Calculated properties

According to HSE06, a two-dimensional (2D) nanosheet of Mn₂AsPS₆ (remark: doubtful) has a valence band maximum below the vacuum level of 4.93 eV.

At the rev-vdW-DF2 level, a two-dimensional (2D) nanosheet of hafnium zirconium selenide (Hf₂ZrSe₆) (C2/m) (2-layer-thick film) shows a valence band maximum below the vacuum level of 5.64 eV.